Simulation summary

Cr2Ru3Ir3 (space group Fmmm) by WC (remark: doubtful: it includes the strain energy of another functional's geometry) => ΔH_mix relative to CrIr3 (Pm-3m) and CrRu3 (Pm-3m) -23.78 meV atom⁻¹